Relaxed structures from a DFT study of Ga on As's site near the interface of HfO2 on GaAs(110)

They can include metastable forms and reference structures, such as a clean host or a free molecule. Learned potentials proposed many of the starting structures, and made any amorphous part.

A periodic cell (As95Ga97H8Hf78O156), relaxed in HSE06:
434
Lattice="11.3358 12.0234 0 -11.3358 12.0234 0 -0.0142 0.5917 27.5038" pbc="T T T"
As -4.296 12.135 0.004
Ga -3.131 14.291 0.112
Ga 8.207 14.292 0.106
As -10.103 12.128 0.299
As 1.237 12.125 0.313
As -4.444 16.392 0.286
As 6.893 16.391 0.285
As 1.301 4.037 0.42
Ga -8.523 14.069 0.427
Ga 2.816 14.068 0.442
As 1.307 16.062 0.437
Ga -2.65 10.368 0.477
Ga 8.686 10.372 0.465
Ga -2.841 6.162 0.625
As 7.324 8.317 0.649
Ga 2.651 10.149 0.577
Ga -8.688 10.156 0.574
Ga -2.841 18.186 0.625
As 1.285 8.072 0.722
As -4.014 8.315 0.651
As 1.278 20.104 0.719
Ga 2.617 6.016 0.791
Ga 2.612 18.05 0.8
As -1.539 2.175 2.191
Ga -5.503 12.213 2.203
Ga 5.833 12.212 2.196
As -1.54 14.199 2.201
Ga -0.001 0.227 2.398
As -7.042 10.247 2.377
As 4.296 10.245 2.377
Ga -0.002 12.25 2.409
As -7.056 14.144 2.407
As 4.281 14.143 2.421
Ga -5.691 16.197 2.411
Ga 5.643 16.197 2.409
Ga -0.047 4.086 2.453
As 4.303 6.208 2.5
Ga -5.654 8.242 2.503
Ga 5.684 8.241 2.501
Ga -0.046 16.109 2.465
As 4.303 18.232 2.504
As -1.396 22.273 2.548
As -1.402 6.139 2.562
As -1.395 10.247 2.559
As -1.401 18.163 2.563
Ga -0.099 8.199 2.702
Ga -0.101 20.225 2.701
As 7.058 12.198 4.349
Ga -2.842 14.184 4.312
Ga 8.495 14.184 4.301
As 1.443 4.159 4.399
Ga -8.488 10.247 4.406
Ga 2.848 10.246 4.405
As -9.926 12.242 4.422
As -4.28 12.199 4.362
As 1.408 12.241 4.435
Ga -8.438 14.188 4.432
Ga 2.897 14.187 4.45
As -4.28 16.176 4.424
As 1.442 16.18 4.415
As 7.056 16.175 4.42
Ga -2.887 6.159 4.503
Ga 2.836 6.191 4.483
As -4.256 8.201 4.5
As 7.083 8.2 4.498
Ga -2.862 10.225 4.511
Ga 8.476 10.224 4.501
Ga -2.884 18.181 4.506
Ga 2.837 18.211 4.488
As 1.449 8.215 4.558
As 1.451 20.237 4.553
As -1.43 2.188 6.333
Ga -0.003 0.193 6.448
Ga 0.003 4.184 6.387
As -7.111 10.217 6.439
As 4.227 10.216 6.435
Ga -5.673 12.204 6.388
Ga 5.665 12.202 6.372
As -1.437 14.21 6.351
Ga -5.681 16.199 6.449
Ga 0.003 16.2 6.404
Ga 5.658 16.195 6.447
As -1.426 6.189 6.462
As 4.249 6.191 6.486
Ga -5.697 8.211 6.478
Ga -0.011 8.202 6.532
Ga 5.644 8.209 6.477
As -1.42 10.21 6.498
Ga -0.006 12.219 6.461
As -7.089 14.199 6.463
As 4.247 14.195 6.482
As -1.423 18.207 6.467
As 4.251 18.208 6.49
Ga -0.006 20.22 6.527
As -1.413 22.228 6.482
Ga 8.493 14.212 8.35
As 1.427 4.202 8.372
As -4.26 12.197 8.396
As 7.092 12.192 8.362
Ga -2.856 14.213 8.367
As 1.42 16.21 8.399
Ga -2.866 6.204 8.451
Ga 2.833 6.205 8.499
As -4.276 8.219 8.472
As 1.408 8.202 8.521
As 7.067 8.209 8.471
Ga -8.531 10.22 8.458
Ga -2.828 10.203 8.512
Ga 2.804 10.224 8.452
Ga 8.515 10.19 8.493
As -9.956 12.212 8.486
As 1.372 12.214 8.505
Ga -8.522 14.2 8.454
Ga 2.816 14.192 8.483
As -4.278 16.211 8.458
As 7.067 16.21 8.45
Ga -2.855 18.214 8.461
Ga 2.835 18.212 8.503
As 1.422 20.211 8.511
As -1.38 2.215 10.323
Ga 0.012 4.234 10.343
Ga 5.656 12.198 10.342
As -1.451 6.203 10.44
Ga -5.721 12.213 10.365
As -1.429 14.23 10.37
Ga 0.015 16.219 10.384
Ga 5.608 16.207 10.444
As 4.236 6.222 10.517
Ga -5.717 8.245 10.459
Ga 0.006 8.171 10.54
Ga 5.624 8.245 10.458
As -7.169 10.227 10.489
As -1.4 10.19 10.538
As 4.177 10.231 10.47
As -7.153 14.2 10.472
As 4.22 14.185 10.489
Ga -5.74 16.207 10.45
As -1.438 18.203 10.455
As 4.238 18.237 10.522
Ga 0.024 20.167 10.525
As -1.372 22.183 10.498
Ga -0.014 24.227 10.537
Ga -0.022 12.225 10.56
As 7.269 12.194 12.2
Ga 8.476 14.315 12.239
As 1.46 4.212 12.294
As -4.182 12.214 12.295
Ga -2.918 14.327 12.298
As 1.496 16.191 12.334
Ga -2.977 6.227 12.357
As 7.006 16.227 12.443
Ga -2.983 18.249 12.363
As -4.347 8.236 12.465
As 6.995 8.245 12.464
Ga 8.551 10.123 12.495
Ga -8.628 10.213 12.518
Ga -2.826 10.15 12.54
Ga 2.71 10.227 12.49
As -4.376 16.252 12.479
Ga 2.944 6.159 12.638
As 1.429 8.133 12.563
As -10.007 12.238 12.621
As 1.338 12.247 12.645
Ga -8.507 14.206 12.581
Ga 2.892 14.159 12.591
Ga 2.942 18.162 12.642
As 1.431 20.138 12.556
Ga 5.672 12.121 13.931
Ga -0.037 4.512 14.142
Ga -5.742 11.905 14.081
As -1.344 2.348 14.191
As -1.349 14.366 14.211
Ga -0.031 16.518 14.158
Ga -6.819 14.177 14.339
As -1.685 6.261 14.404
Ga -0.166 8.208 14.421
As 4.133 10.277 14.402
As -1.674 18.275 14.399
Ga -0.164 20.22 14.414
Ga -5.718 8.161 14.519
Ga 5.619 8.313 14.521
As -7.282 10.072 14.505
Ga 5.676 16.167 14.535
Ga -0.218 12.243 14.642
Ga 11.098 12.231 14.595
As 4.331 14.084 14.573
Ga -5.683 16.301 14.648
As -1.55 10.207 14.697
As -1.558 22.216 14.679
As 4.241 6.292 14.76
As 4.25 18.158 14.753
H -2.372 14.431 15.324
H 8.94 14.422 15.278
O 1.129 5.024 15.44
O 1.117 17.041 15.467
O 6.47 11.691 15.6
H -4.742 8.367 15.72
H 6.59 8.515 15.733
O -4.842 11.438 15.676
O -4.275 16.241 16.004
O 7.009 16.154 15.967
O 0.412 8.018 16.309
O 0.41 20.04 16.307
O 0.079 0.738 16.483
O 0.104 12.77 16.52
Hf 4.374 11.942 16.62
Hf -3.016 5.616 16.726
Hf -6.898 11.843 16.653
Hf 1.602 6.255 16.795
Hf -2.975 17.679 16.758
Hf 1.574 18.272 16.823
O -2.672 7.916 17.22
O -8.211 13.285 17.235
O -2.658 19.929 17.225
O -2.27 3.822 17.294
Hf -1.081 9.067 17.339
O -2.244 15.865 17.325
Hf -1.078 21.101 17.327
Hf -4.039 11.634 17.426
Hf 7.233 11.609 17.382
O -5.422 13.221 17.398
O -4.802 6.302 17.454
O -8.552 10.789 17.54
O 2.751 10.767 17.494
O 3.095 13.228 17.482
O 5.875 13.224 17.471
O -4.789 18.366 17.455
Hf -0.938 2.338 17.624
Hf -4.373 14.914 17.608
Hf 6.931 14.895 17.631
O 2.935 4.905 17.661
O 3.251 7.49 17.668
O 8.553 13.336 17.706
O -2.775 13.357 17.676
Hf -0.918 14.38 17.655
O 2.902 16.941 17.711
O 3.243 19.51 17.651
O 5.384 10.522 17.776
O -2.306 10.674 17.849
O 8.984 10.66 17.813
O -5.93 10.518 17.907
O -6.211 15.807 17.856
O 5.104 15.812 17.877
Hf 4.661 5.955 18.022
Hf -10.012 12.229 18.005
Hf 4.641 17.964 18.027
O 0.303 5.569 18.067
Hf 1.314 12.209 18.071
O 0.258 17.594 18.08
O 1.114 2.463 18.166
O 1.101 14.505 18.219
Hf -8.105 15.042 18.348
Hf 3.219 15.053 18.401
Hf -7.625 9.28 18.522
Hf 3.719 9.308 18.492
O -2.592 5.96 18.722
O 0.094 10.434 18.698
O 0.09 22.469 18.651
O -2.601 18.002 18.767
Hf -3.898 7.572 18.926
Hf -3.898 19.613 18.946
O -0.485 0.953 19.108
O -0.696 7.953 19.061
O -0.499 12.979 19.138
O -0.685 19.992 19.06
O -6.053 7.768 19.245
O 5.292 7.776 19.253
O -4.031 11.808 19.513
O 7.266 11.796 19.486
Hf -0.765 5.942 19.63
Hf -1.961 11.708 19.634
Hf 9.343 11.729 19.576
O -0.893 3.473 19.652
O -4.155 15.243 19.655
O 7.17 15.255 19.665
O -0.898 15.498 19.691
Hf -0.773 17.986 19.665
O 2.174 9.084 19.88
O -3.649 9.277 19.877
O 7.7 9.288 19.907
O -9.34 12.737 19.912
O 2.16 21.091 19.88
O 2.272 3.765 20.02
O 1.952 12.719 19.996
O -6.973 14.162 20.011
O -6.402 17.265 19.98
O 4.917 17.264 19.999
O 4.357 14.175 20.059
O 2.268 15.785 20.067
O 4.222 10.376 20.227
O -7.148 10.365 20.26
Hf 0.747 2.421 20.405
Hf 0.185 9.156 20.383
Hf 0.173 21.213 20.372
Hf 0.737 14.448 20.451
Hf -5.056 10.483 20.621
Hf 6.294 10.495 20.658
O -4.074 6.817 20.823
O -4.078 18.851 20.838
Hf -2.536 3.407 20.919
Hf -2.543 15.427 20.938
Hf -5.796 15.476 20.949
O 0.682 6.394 21.04
O -2.367 13.286 20.992
O 8.957 13.292 20.953
Hf 5.543 15.486 20.98
O -1.179 10.6 21.107
O 0.684 18.402 21.068
O -1.202 22.652 21.07
O -1.912 5.295 21.219
Hf -7.827 12.603 21.228
O -1.92 17.317 21.241
Hf 5.27 6.809 21.263
Hf 3.507 12.62 21.256
Hf 5.275 18.839 21.263
Hf 2.277 5.167 21.547
O 3.302 7.07 21.456
O 3.304 19.095 21.468
O -5.896 12.116 21.591
O 5.438 12.113 21.628
Hf 2.286 17.189 21.581
O -1.275 8.05 21.691
O -1.264 20.083 21.671
Hf -8.209 9.166 21.771
Hf 3.137 9.169 21.756
O -6.036 8.833 21.888
O 5.296 8.832 21.892
O 0.185 1.285 22.052
O 0.914 3.694 22.089
O 0.18 13.316 22.1
O 0.92 15.718 22.133
O -4.111 16.356 22.113
O 7.239 16.356 22.115
O 1.156 8.917 22.241
O -7.217 16.299 22.227
O 1.141 20.954 22.236
O -3.808 10.839 22.331
O 7.541 10.86 22.349
O 4.124 16.297 22.262
Hf -3.144 6.261 22.578
O -8.276 11.074 22.571
O 3.069 11.066 22.575
O -8.431 13.889 22.564
O 2.909 13.889 22.608
Hf -3.159 18.281 22.59
Hf -2.131 9.58 22.748
O -5.396 14.341 22.698
O 5.945 14.343 22.722
Hf -2.132 21.605 22.729
O -2.003 2.988 22.84
Hf 9.686 12.921 22.844
Hf -1.65 12.935 22.89
O -2.011 15.023 22.868
Hf 0.207 7.247 23.062
Hf 0.205 19.275 23.063
O -5.444 6.51 23.18
O -5.45 18.534 23.184
O -3.579 8.265 23.341
O -3.582 20.295 23.335
O 1.785 5.89 23.371
Hf -5.067 12.269 23.388
Hf 6.274 12.275 23.419
O 1.792 17.928 23.395
O -1.337 6.055 23.62
O -1.346 18.09 23.629
Hf 0.967 2.409 23.719
O -1.309 11.15 23.812
Hf 0.972 14.433 23.758
O -1.294 23.17 23.782
Hf -5.514 8.654 23.915
Hf 5.817 8.65 23.92
Hf -7.103 15.062 23.944
O 3.541 8.842 23.959
O -7.8 8.85 23.956
O -3.423 13.161 24.043
O 7.934 13.162 24.035
Hf 4.239 15.062 23.978
Hf -3.737 15.206 24.012
Hf 7.615 15.206 24.004
O -1.072 8.601 24.184
O -1.079 20.631 24.173
O -5.787 10.608 24.303
O 5.553 10.604 24.314
O -3.508 5.318 24.477
O -6.733 12.979 24.47
O 4.606 12.976 24.499
O -3.522 17.339 24.483
O -0.602 1.445 24.583
Hf -7.907 11.383 24.56
Hf 3.432 11.377 24.567
O -0.602 13.471 24.626
O -9.607 12.435 24.666
O 1.73 12.427 24.684
O 2.434 3.216 24.814
O 4.011 5.041 24.774
O 2.438 15.246 24.848
O 4.019 17.064 24.805
O 0.193 4.224 24.881
O 0.192 16.255 24.901
O -5.416 15.557 25.008
O 5.94 15.561 25.014
O 0.887 7.274 25.165
Hf -5.519 17.702 25.196
Hf 5.832 17.705 25.194
O 0.879 19.311 25.17
Hf 2.036 5.247 25.275
O 0.956 9.867 25.346
Hf 2.039 17.277 25.296
O 0.953 21.899 25.338
Hf -1.506 5.086 25.379
Hf -0.024 11.665 25.411
Hf -1.514 17.111 25.381
Hf -0.028 23.695 25.388
O -5.636 7.62 25.557
O 5.699 7.617 25.563
Hf 2.548 8.536 25.677
Hf 2.542 20.569 25.678
O -2.509 3.376 25.789
O -2.52 15.4 25.793
Hf -0.604 8.57 26.088
Hf -0.611 20.6 26.079
O -7.925 10.32 26.317
O 3.413 10.312 26.321
O 3.11 6.763 26.42
O 3.102 18.8 26.427
O -1.602 6.783 26.568
O -1.33 10.423 26.604
O -1.606 18.81 26.566
O -1.336 22.459 26.586
H -7.471 14.637 26.782
H 3.874 14.633 26.8
H -4.928 8.858 26.96
H 6.41 8.855 26.958
As 7.024 12.73 27.498

A periodic cell (As95Ga97H8Hf78O156, charge -1, net moment 1 μB), relaxed in HSE06:
434
Lattice="11.3358 12.0234 0 -11.3358 12.0234 0 -0.0142 0.5917 27.5038" pbc="T T T"
As -4.306 12.123 0.018
Ga -3.16 14.288 0.106
Ga 8.194 14.304 0.08
As -10.085 12.119 0.307
As -4.474 16.391 0.269
As 6.878 16.402 0.253
As 1.308 4.019 0.406
As 1.262 12.127 0.356
Ga -8.514 14.063 0.432
Ga 2.831 14.069 0.449
As 1.332 16.068 0.438
Ga -2.648 10.36 0.476
Ga 8.701 10.373 0.465
Ga -2.834 6.149 0.609
As -4.008 8.302 0.644
Ga 2.662 10.141 0.604
Ga -8.658 10.151 0.554
Ga -2.852 18.178 0.616
As 1.308 8.048 0.747
As 7.331 8.319 0.65
As 1.303 20.106 0.71
Ga 2.633 5.982 0.787
Ga 2.637 18.058 0.783
As -1.537 2.171 2.177
Ga -5.494 12.207 2.217
Ga 5.846 12.211 2.196
As -1.541 14.197 2.194
Ga 0.006 0.222 2.396
Ga -0.036 4.075 2.44
As -7.03 10.239 2.376
As 4.31 10.242 2.394
Ga -0.002 12.249 2.426
As -7.049 14.138 2.415
As 4.297 14.143 2.423
Ga -5.684 16.191 2.408
Ga 5.656 16.199 2.395
As 4.311 6.2 2.501
Ga -5.639 8.236 2.501
Ga 5.692 8.235 2.501
Ga -0.042 16.106 2.451
As 4.313 18.23 2.504
As -1.399 6.126 2.555
As -1.39 10.239 2.559
As -1.399 18.16 2.553
As -1.386 22.267 2.55
Ga -0.097 8.185 2.706
Ga -0.087 20.22 2.685
As 7.07 12.193 4.349
Ga -2.834 14.18 4.308
Ga 8.507 14.179 4.292
As 1.446 4.152 4.398
Ga -8.483 10.238 4.4
Ga 2.85 10.242 4.409
As -9.919 12.236 4.422
As -4.271 12.194 4.373
As 1.412 12.238 4.446
Ga -8.431 14.184 4.436
Ga 2.902 14.184 4.444
As -4.271 16.171 4.422
As 1.444 16.175 4.408
As 7.064 16.169 4.412
Ga -2.878 6.15 4.5
Ga 2.837 6.185 4.475
As -4.246 8.194 4.502
As 7.093 8.193 4.494
Ga -2.854 10.219 4.511
Ga 8.486 10.217 4.501
Ga -2.872 18.174 4.503
Ga 2.841 18.205 4.483
As 1.45 8.21 4.561
As 1.453 20.229 4.55
As -1.423 2.18 6.33
Ga 0.009 0.186 6.449
Ga 0.012 4.174 6.391
As -7.106 10.208 6.437
As 4.231 10.211 6.434
Ga -5.669 12.197 6.394
Ga 5.671 12.196 6.367
As -1.435 14.205 6.351
Ga -5.674 16.19 6.444
Ga 0.008 16.194 6.4
Ga 5.664 16.188 6.439
As -1.419 6.18 6.462
As 4.255 6.182 6.472
Ga -5.69 8.203 6.477
Ga -0.009 8.197 6.532
Ga 5.648 8.203 6.464
As -1.417 10.204 6.501
Ga -0.004 12.215 6.468
As -7.085 14.192 6.469
As 4.251 14.19 6.477
As -1.417 18.201 6.47
As 4.256 18.2 6.487
Ga 0.001 20.212 6.527
As -1.404 22.222 6.484
Ga 8.5 14.204 8.346
As 1.434 4.188 8.38
Ga 2.803 10.221 8.446
As -4.267 12.19 8.408
As 7.096 12.186 8.357
Ga -2.859 14.204 8.363
As 1.425 16.205 8.394
As 7.07 16.201 8.445
Ga -2.86 6.193 8.451
Ga 2.837 6.192 8.477
As -4.274 8.208 8.475
As 1.418 8.19 8.513
As 7.072 8.203 8.453
Ga -8.52 10.211 8.462
Ga -2.834 10.198 8.509
Ga 8.521 10.185 8.492
As -9.944 12.204 8.486
As 1.373 12.213 8.509
Ga -8.504 14.19 8.473
Ga 2.822 14.188 8.477
As -4.278 16.204 8.459
Ga -2.855 18.206 8.463
Ga 2.843 18.205 8.504
As 1.428 20.203 8.512
As -1.37 2.201 10.316
Ga 5.658 12.195 10.336
Ga 0.026 4.216 10.361
As -1.442 6.185 10.439
Ga 5.62 8.242 10.426
Ga -5.711 12.198 10.398
As -1.439 14.231 10.366
Ga 0.011 16.214 10.373
Ga 5.617 16.199 10.443
As 4.238 6.214 10.488
Ga -5.713 8.238 10.467
Ga -0.001 8.164 10.516
As -7.17 10.213 10.501
As -1.39 10.178 10.519
As 4.175 10.229 10.46
As -7.15 14.185 10.502
As 4.219 14.183 10.487
Ga -5.741 16.19 10.453
As -1.442 18.195 10.46
As 4.242 18.227 10.529
Ga 0.024 20.156 10.524
As -1.366 22.177 10.498
Ga 0.004 24.216 10.54
Ga -0.029 12.225 10.561
As 7.269 12.19 12.193
Ga 8.5 14.296 12.239
As 1.47 4.183 12.32
As -4.139 12.163 12.303
Ga -2.948 14.302 12.286
As 1.469 16.19 12.333
Ga -2.967 6.219 12.359
As 6.999 8.239 12.418
As 7.027 16.21 12.437
Ga -2.983 18.243 12.377
As -4.336 8.223 12.471
As 1.396 8.152 12.544
Ga -2.789 10.12 12.53
Ga 8.551 10.119 12.491
Ga -8.635 10.196 12.536
Ga 2.705 10.229 12.477
As -4.388 16.256 12.498
Ga 2.884 6.182 12.558
As -9.987 12.236 12.618
As 1.329 12.249 12.645
Ga 2.877 14.164 12.581
Ga 2.928 18.149 12.641
As 1.414 20.121 12.565
Ga -8.442 14.19 12.659
Ga 5.659 12.126 13.915
Ga -5.723 11.95 14.078
Ga -0.086 16.495 14.149
As -1.321 2.325 14.191
Ga -0.03 4.501 14.169
As -1.379 14.348 14.192
As -1.676 6.257 14.41
As 4.135 10.268 14.38
Ga -0.199 20.173 14.412
Ga -5.725 8.169 14.518
Ga -0.125 8.18 14.471
Ga 5.62 8.308 14.455
As -7.259 10.095 14.495
Ga 5.668 16.142 14.506
Ga -5.998 16.221 14.454
As -1.736 18.241 14.454
Ga 11.136 12.209 14.598
Ga -7.008 14.022 14.631
As 4.31 14.078 14.56
As 4.148 6.344 14.681
As -1.53 10.2 14.709
Ga -0.213 12.247 14.661
As 4.258 18.142 14.742
As -1.552 22.207 14.679
H -2.413 14.434 15.289
H 8.95 14.396 15.264
O 1.066 5.061 15.51
O 1.089 16.946 15.46
H 6.635 8.429 15.634
O 6.476 11.69 15.561
H -4.756 8.334 15.733
O -4.912 11.366 15.729
O 6.998 16.116 15.959
O 0.498 7.988 16.332
O 0.431 19.999 16.299
O 0.09 0.667 16.5
O 0.113 12.773 16.517
Hf 4.348 11.912 16.617
O -4.775 16.638 16.584
Hf -3.014 5.549 16.693
Hf -6.895 11.836 16.702
Hf 1.766 6.237 16.8
Hf 1.542 18.194 16.801
Hf -3.098 17.844 16.894
O -2.671 8.003 17.207
O -2.377 15.897 17.238
O -2.575 19.956 17.219
O -2.217 3.795 17.262
Hf -1.025 9.093 17.334
Hf 7.24 11.622 17.338
Hf -0.996 21.13 17.308
O 3.12 4.714 17.401
Hf -3.915 11.706 17.359
O -5.388 13.216 17.404
O 5.824 13.212 17.443
O -4.786 6.271 17.467
O -8.598 10.678 17.474
O 2.791 10.723 17.515
O -8.228 13.124 17.495
O 3.054 13.198 17.474
O -2.767 13.411 17.527
Hf -0.98 2.219 17.647
O 8.465 13.338 17.608
Hf 6.896 14.861 17.616
O 3.201 19.422 17.611
O 5.392 10.527 17.721
Hf -0.916 14.423 17.671
Hf -4.324 14.909 17.682
O 2.877 16.888 17.695
O -4.78 18.861 17.696
Hf 4.926 5.648 17.783
O 3.592 7.346 17.829
O 8.972 10.639 17.848
O -2.223 10.721 17.91
O 5.071 15.793 17.869
Hf 4.633 17.908 17.984
O -5.935 10.531 18.104
Hf -10.061 12.125 18.075
Hf 1.293 12.15 18.076
O 0.208 17.556 18.057
O 1.06 2.369 18.219
O 0.599 5.609 18.218
O 1.067 14.491 18.234
Hf -8.191 14.965 18.372
Hf 3.183 15.008 18.411
O -6.19 15.627 18.402
Hf -7.79 9.179 18.498
Hf 3.833 9.288 18.539
O -2.522 5.969 18.634
O 0.227 10.328 18.632
O 0.166 22.34 18.627
O -2.634 18.034 18.833
Hf -3.855 7.596 18.855
O -0.73 7.923 19.037
O 10.726 12.825 19.097
O -0.567 12.928 19.101
Hf -3.661 19.878 19.085
O -0.804 19.972 19.092
O -6.068 7.852 19.193
O 7.152 11.766 19.443
O -4.037 11.865 19.433
O -0.908 3.401 19.644
Hf -0.726 5.922 19.592
O 5.656 8.501 19.584
O 7.167 15.244 19.637
Hf 9.193 11.584 19.725
O -4.042 15.163 19.671
O -0.925 15.487 19.667
Hf -0.773 17.952 19.679
O -3.712 9.32 19.845
Hf -2.022 11.695 19.768
O 2.237 8.999 19.893
O -6.218 17.536 19.874
O 2.102 20.88 19.873
O 2.249 3.807 19.968
O -9.438 12.666 20.001
O 1.921 12.714 19.995
O 4.916 17.295 19.966
O -7.062 14.077 20.098
O 4.355 14.166 20.053
O 2.238 15.762 20.071
O 8.09 9.539 20.181
O -7.434 10.412 20.209
Hf -5.312 10.461 20.15
Hf 0.25 9.059 20.344
O 4.115 10.516 20.256
Hf 0.737 2.4 20.438
Hf 0.15 21.138 20.41
Hf 0.707 14.406 20.484
O -4.042 6.818 20.74
Hf 6.248 10.432 20.662
Hf -5.838 15.552 20.693
Hf -2.545 3.388 20.911
O -3.962 19.014 20.891
O 0.694 6.483 21.011
O 8.891 13.249 20.992
O -2.335 13.315 21.023
Hf -2.525 15.429 21.02
Hf 5.538 15.501 20.959
O 0.692 18.42 21.041
O -1.08 10.506 21.056
O -1.887 5.278 21.169
Hf -6.038 6.884 21.182
Hf 5.356 7.005 21.223
Hf -7.84 12.531 21.217
Hf 3.518 12.583 21.23
O -1.046 22.673 21.156
O -1.881 17.316 21.279
Hf 2.29 5.227 21.503
O 3.379 7.109 21.48
O -5.858 11.92 21.475
O 3.33 19.071 21.489
O 5.449 12.069 21.643
Hf 2.281 17.179 21.574
O -1.305 7.994 21.714
O -1.262 20.057 21.708
O -6.052 8.907 21.768
Hf 3.117 9.213 21.803
Hf 3.101 21.167 21.783
O 5.262 8.975 22.031
O 0.138 1.323 22.079
O 0.955 3.71 22.066
O 0.108 13.314 22.135
O 0.89 15.713 22.129
O -7.219 16.296 22.053
O -4.114 16.405 22.079
O 7.244 16.383 22.072
O 4.105 16.276 22.228
O 1.146 8.928 22.255
O 1.142 20.932 22.266
O 7.581 10.927 22.39
Hf -3.1 6.323 22.508
O -3.343 11.23 22.47
O -5.381 14.326 22.536
O -8.261 11.04 22.631
O 3.052 11.094 22.624
O -8.475 13.849 22.551
O 2.883 13.873 22.582
Hf -3.147 18.298 22.616
O 5.951 14.353 22.683
Hf -2.132 21.628 22.723
O -2.008 3.001 22.831
Hf -2.043 9.626 22.757
Hf 9.658 12.924 22.888
O -2.022 15.014 22.932
Hf -1.758 12.865 22.98
O -5.422 6.561 23.099
Hf 0.204 7.252 23.069
O -5.425 18.604 23.146
Hf 0.194 19.264 23.086
O -3.585 8.373 23.231
Hf -4.998 12.291 23.247
O 1.769 5.895 23.327
Hf 6.288 12.294 23.424
O 1.763 17.906 23.383
O -3.571 20.339 23.401
O -1.321 6.029 23.587
Hf 0.979 2.415 23.721
O -1.355 18.089 23.666
Hf -5.518 8.682 23.83
O -1.094 11.121 23.824
Hf 0.929 14.415 23.759
Hf -7.1 15.076 23.769
O -1.304 23.178 23.825
O -7.76 8.775 23.918
Hf 4.213 15.057 23.942
Hf 5.847 8.704 23.992
O 3.532 8.897 24.012
Hf -3.773 15.239 24.001
Hf 7.599 15.254 23.966
O 7.923 13.216 24.068
O -1.075 8.574 24.212
O -5.73 10.643 24.186
O -3.477 13.239 24.155
O -1.065 20.64 24.179
O -3.508 5.363 24.424
O 5.583 10.65 24.391
O -6.674 13.028 24.381
O 4.606 13.003 24.489
O -3.55 17.359 24.498
O -0.589 1.452 24.606
O 3.993 5.097 24.6
Hf 3.454 11.383 24.6
Hf -7.847 11.465 24.56
O 1.757 12.446 24.73
O -9.585 12.45 24.69
O -0.622 13.457 24.683
O 2.486 3.225 24.767
O 2.424 15.258 24.82
O 4.01 17.094 24.753
O 0.214 4.218 24.871
O -5.483 15.577 24.933
O 0.18 16.257 24.926
O 5.923 15.597 24.97
Hf -5.562 17.718 25.141
Hf 5.828 17.743 25.124
Hf 2.058 5.246 25.232
O 0.914 7.26 25.168
O 0.899 19.311 25.169
Hf 2.04 17.28 25.285
O 0.97 21.897 25.346
Hf -1.496 5.091 25.351
O 0.98 9.844 25.395
Hf -1.526 17.102 25.407
Hf -0.007 23.699 25.397
O -5.583 7.659 25.49
Hf 0.024 11.676 25.451
O 5.654 7.613 25.589
Hf 2.571 20.583 25.643
Hf 2.57 8.529 25.718
O -2.524 3.41 25.768
O -2.555 15.418 25.812
Hf -0.581 8.572 26.106
Hf -0.595 20.602 26.078
O -7.884 10.332 26.283
O 3.133 6.716 26.416
O 3.429 10.314 26.363
O 3.128 18.817 26.415
O -1.586 6.768 26.564
O -1.319 10.417 26.622
O -1.597 18.812 26.579
O -1.315 22.457 26.603
H -7.471 14.629 26.786
H 3.872 14.637 26.793
H -4.919 8.836 26.95
H 6.407 8.869 26.967
As 7.032 12.727 27.496
